Calculated properties

Cl on the As site in cubic InAl3As4 (P-43m) (alloy with ordered site occupancies) was studied in DD-RSH-CAM, where its transition level above valence band (+2/0) equals 1.27 eV and its transition level below conduction band (+2/0) equals 0.99 eV.
Within LC-ωPBE-D3(BJ)/SMD//B3LYP-D4, the aqueous cleavage of the Si-O bond of Si(OSi(OH)3)2(OH)-OSi(OH)3 (a cluster model of SiO2) by water (helped by H3PO4) (explicit solvation by 3 further H2O, 1 mol dm⁻³ etchant, associative mechanism as an alternative to the lowest route found) (remark: this method missed its lab check) is found to have a Gibbs energy barrier at 25 °C (largest rise from the reactants or any minimum reached first) of 86.3 kJ/mol.
An O atom (neighbours Ga at 1.93 Å (which has 5 O), In at 2.08 Å (5 O), Ga at 2.21 Å (4 O), In at 2.40 Å (6 O); 3.01 Å from the defect) at interstitial H (charge -1; as H on metal; nearest metals Ga at 1.6 Å, In at 2.1 Å, Ga at 3.0 Å, Ga at 3.1 Å and Ga at 3.4 Å) in amorphous indium gallium oxide with an atomic In:Ga ratio of 2:1 was studied in r2SCAN (remark: such values missed their lab check; a learned potential made the glass; usually not the lowest form at this charge; the sign means little, as η is near 1), where its quadrupole coupling C_Q of ¹⁷O equals -2.56 MHz and its field-gradient asymmetry η equals 0.92.
gaseous SiH3(NHtBu) (name: (tert-butylamino)silane) was studied in binary-encounter-Bethe (BEB) theory on G0W0 levels//ωB97X-D3(BJ) (remark: not checked against measurements), where its total electron-impact ionization cross section at 70 eV equals 18.5 Å², its total electron-impact ionization cross section at 100 eV equals 17.8 Å², its total electron-impact ionization cross section at 200 eV equals 13.9 Å², its total electron-impact ionization cross section at 500 eV equals 8.03 Å² and its total electron-impact ionization cross section at 1000 eV equals 4.83 Å².
Within r²SCAN with a full core hole, an O atom (neighbours Ga at 1.82 Å (which has 4 O), Ga at 1.85 Å (4 O)) in amorphous In-Ga-Zn oxide (In:Ga:Zn = 1:4:1) (defect-free, quenched sample 6, 1 eV broadening, energy scale calibrated to ZnO's measured peak) (remark: such values missed their lab check; a learned potential made the glass) is found to have an onset of the O K-edge absorption (where the cross-section reaches 0.25 Mb) of 532.29 eV, a centroid of the O K-edge absorption (over 528 to 548 eV) of 538.20 eV, a peak energy of the O K-edge absorption (1st of 2 peaks) of 534.0 eV and a peak energy of the O K-edge absorption (2nd of 2 peaks) of 543.2 eV.
the Ni(CH2CHCH2)(CH2CHCH)–H bond-breaking step Ni(CH2CHCH2)2* → Ni(CH2CHCH2)(CH2CHCH)* + H* on Si-terminated NiSi2(111) with 5.2 CH3 nm⁻² preadsorbed (surface cell area 1.15 nm²) was studied in harmonic transition-state theory on r²SCAN+rVV10//rev-vdW-DF2 (remark: the same calculation in rev-vdW-DF2 missed its lab check on clean surfaces' barriers; may be too fast, as any rise to the separated fragments isn't counted), where its log10 of the forward rate constant in s⁻¹ (200 °C) equals 0.8, its log10 of the forward rate constant in s⁻¹ (300 °C) equals 2.9, its log10 of the forward rate constant in s⁻¹ (400 °C) equals 4.3 and its log10 of the reaction probability per collision from the gas (300 °C, if the layer doesn't block it) equals -0.4.
Within r2SCAN, oxygen interstitial near the heterointerface of an amorphous Al2O3 film on amorphous In3GaZn2O8 (in a-Al2O3, 2.3 Å from interface 1, bonded to 2 O when q = +2 and to 1 Al + 1 In + 1 Zn when q = -2) (remark: one site in one model; shallow levels aren't counted; the defect moves or rebonds away from this site; its depth differs with its charge) is found to have a stable charge with the Fermi level at the VBM of amorphous In3GaZn2O8 of 1 e and a stable charge with the Fermi level at the CBM of amorphous In3GaZn2O8 of -2 e.
An interstitial N atom in tetragonal WSi2 (I4/mmm) (at 1 bar N2, assuming no compound formation) was studied in r2SCAN (remark: not checked against measurements), where its log10 of the solubility in N atoms per host atom (100 °C) equals -48.2, its log10 of the solubility in N atoms per host atom (400 °C) equals -28.8 and its log10 of the solubility in N atoms per host atom (800 °C) equals -19.7.
the SiBrI3* → SiBrI2* + I* elementary reaction on Si-terminated ZrSi2 ((021) facet, axes c < a < b) was studied in r²SCAN+rVV10//rev-vdW-DF2 (remark: the same calculation in rev-vdW-DF2 missed its lab check; no saddle, as the path falls straight to the products; the top lies below the separated reactants or products), where its energy of the proposed path's top relative to the gas-phase reactant equals -0.82 eV.
Within PBEsol, a suspended (0001)-oriented film, 0.79 nm in thickness, of hexagonal Co (P6_3/mmc) (slab of 4 atomic layers, ordered H adlayer (9.6 atoms/nm²) on the top surface) is found to have a relaxed interlayer spacing (layers 1 and 2 from the top) of 1.933 Å, a relaxed interlayer spacing (layers 2 and 3 from the top) of 2.025 Å and a relaxed interlayer spacing (layers 3 and 4 from the top) of 1.921 Å.
Within RPBE on rescaled r²SCAN geometries, an added chlorine atom in amorphous Ir45Ta55 (one simulation cell, preferred (lowest-energy) site, with Ta at 2.41, 2.43, 2.44, 2.55, 2.67 Å, ZPE neglected) (remark: not checked against measurements; a site's energy may be too low, if the glass itself settled; a most stable site has a host atom moved to another place, and a lower one may have been missed; a learned potential made the glass) is found to have a solution energy at the most stable site (per atom, from Cl2 gas) of 1.24 eV.
The band of the bend of CH bonded to two C and Ru (mixed with the C-C stretch of CH bonded to two C and Ru; the 2nd highest in wavenumber of 4 such; 2 modes per cell) at the reacting site before the step O-H* + O-Ru(C5H5)* → (O)2Ru* + CpH (earlier: RuCp2 binds at O-H and loses Cp as CpH) on a-SiO2 surface at a coverage of 4.1 OH/nm² (cell area 1.5 nm²) was studied in PBEsol (remark: not checked against measurements; one small patch, and a learned potential made the glass; rough, from few k-points), where its infrared intensity (per cell, summed over both in-plane directions) equals 3.9 km/mol.
The etch step (*Si)Ge(OH)3 + H(g) → *Si• + GeH(OH)3(g) (H• breaking the last Ge-Si back bond, from the Ge side) on Si(111), with one H on each top Si atom (1.15 nm² cell) was studied in r²SCAN+rVV10, where its change in the cell's outward dipole (after the step, with any gaseous product gone, from the surface before the step) equals 0.07 e Å.
Within HSE06 on r²SCAN geometries, an O atom (of a hydroxyl; neighbours Zn at 2.05 Å (which has 4 O), Zn at 2.06 Å (4 O), Zn at 2.09 Å (4 O); H at 1.005 Å; 1.0 Å from the defect) at interstitial H (charge +1; as a hydroxyl; nearest metals Zn at 2.3 Å, Zn at 2.4 Å, Zn at 2.8 Å, Zn at 2.9 Å and In at 2.9 Å) in amorphous In-Ga-Zn-O (In:Ga:Zn = 1:3:6) (remark: such values missed their lab check; a learned potential made the glass) is found to have a quadrupole coupling C_Q of ¹⁷O of 4.91 MHz and a field-gradient asymmetry η of 0.75.
a near-interface V_O–H complex for SiO2 on polar-face 4H-SiC (a-SiO2, 5.0 Å from interface 1 with the Si-terminated (0001) face of 4H-SiC) was studied in HSE06 (remark: one site in one model; the passivant doesn't stay bonded at the defect; its depth differs with its charge), where its net spin moment (charge state +2) equals 1 μB, its length of the H atom's shortest bond, to O (charge state +2) equals 1.000 Å, its intrinsic atomic orbital (IAO) charge of the H atom (charge state +2) equals 0.43 e and its largest Hirshfeld spin of one atom, on Si (charge state +2) equals 0.65 μB.
Within HISS, substitutional F at the O site in a-InGaZnO with In:Ga:Zn = 5:1:6 (remark: a learned potential made the glass; not checked against measurements; some of the neutral vacancies are shallow in r2SCAN, and may ionise in a larger cell) is found to have a standard deviation over sites of the Fermi level, counted upwards from the conduction band minimum, at which the ion takes two electrons and parts into a neutral O vacancy and a distant ion (charge +1) of 0.33 eV.
A Cl atom (in Cl3Si; bonded to Si; one of 3 alike) of the adsorbed product of the step SiCl3* → SiCl2* + Cl* (earlier: Si2Cl6 dissociates at its bond to SiCl3; SiCl3 = trichlorosilyl) on pristine p(2×2)-reconstructed Ge(100) with buckled dimers (adsorbed at an areal density of 0.78/nm²) was studied in r²SCAN ΔSCF on r²SCAN+rVV10 geometries (remark: its lab check passed, but had no case like this; the product may have lower forms), where its core-level Cl 2p3/2 binding energy (from the vacuum level of the adsorbate-free surface, calibrated to one measured line) equals 204.43 eV.
As on the Si site adjacent to B on the C site in 4H-SiC (4H polytype, charge +1, spin 1/2, on the quasi-cubic site of C and the quasi-cubic site of Si, about C1 symmetry, nucleus: B with 3 Si at 1.93 to 2.00 Å and 1 As at 1.94 Å, part of the defect and with the most spin) was studied in r²SCAN on HSE06 geometries (remark: probably depends on the cell's size; in a test radical the isotropic part was over 25% off the all-electron value), where its isotropic ¹¹B hyperfine coupling a equals 27.5 MHz and its axial ¹¹B hyperfine coupling b (A∥ = a + 2b) equals 18.4 MHz.
Within LAK on r²SCAN geometries, a Ga atom (neighbours O at 1.82, 1.83, 1.88 and 1.90 Å; nearest metal Ga at 2.84 Å; 2.56 Å from the defect) at interstitial H (charge +1; as a hydroxyl; nearest metals Ga at 2.4 Å, Ga at 2.5 Å, Ga at 2.5 Å, Ga at 2.6 Å and In at 3.2 Å) in amorphous In-Ga oxide (In:Ga = 1:1) (remark: such values missed their lab check; a learned potential made the glass) is found to have a quadrupole coupling C_Q of ⁷¹Ga of 18.6 MHz and a field-gradient asymmetry η of 0.44.
Within rev-vdW-DF2, the reaction CH3C(O)2CHC(C)O* → CH3C(O)2CHCO* + C* on Rh(100) is found to have a C-C distance in the transition state (breaking bond) of 1.86 Å, a magnitude of the transition state's imaginary frequency (rigid slab) of 403 cm-1, a net Bader charge on the adsorbate in the transition state of -1.40 e and a zero-point correction to the forward barrier of -0.07 eV.
Within DD-PBE0 on HSE06 geometries, Li on the Al site adjacent to O on the N site in AlN (charge 0, spin 1/2, about Cs symmetry, nucleus: O with 3 Al at 1.86 to 1.88 Å and 1 Li at 2.03 Å, part of the defect, 3.42 Å from the atom with the most spin) is found to have an isotropic ¹⁷O hyperfine coupling a of -0.09 MHz, an axial ¹⁷O hyperfine coupling b (A∥ = a + 2b) of -0.64 MHz, a quadrupole coupling eQVzz/h of ¹⁷O of 2.50 MHz and a net spin on the atom (in its Voronoi cell) of 0.002 electrons.
Within rev-vdW-DF2, an ordered monolayer of the carboxylic acid C11H5F17O2 (R-COOH → RCOO* + ½ H2, R = 1H,1H,2H,2H-perfluorodecyl) on bare WC(0001), ending in W (coverage 2.28 molecules nm⁻², 1 per surface cell) (remark: this kind of calculation missed its lab check; such tilts were far too large; a carboxylate has bent over, and binds through its carbon too) is found to have a tilt of the tails from the surface normal of 57 degrees.
Within HSE06, interstitial Ti in Zn4SeS3 (P-43m) (an ordered alloy) (remark: a lower state may be missing; a further charge may be stable; this method missed its lab check) is found to have a lowest stable charge of 0.00 e.
the bilayer of MoSSe (Se-Mo-S from the bottom) over MoSSe (S-Mo-Se from the bottom) along the sliding path from AbA BcB to AbA CaC (vertical pressure P_z = 8 GPa, site labels in bottom-up order, uppercase anions) was studied in LDA (remark: not checked against measurements), where its lattice constant (fixed at the lone layer's) equals 3.182 Å, its change in the electrostatic potential step (vacuum above minus below) equals 239.8 mV, its switchable 2D polarization (half the magnitude of the change in the vertical dipole per area) equals 1.062 pC/m, its sliding barrier equals 70.23 meV per unit cell, its sliding barrier per area equals 8.011 meV/Å² and its peak interlayer shear stress equals 2185 MPa.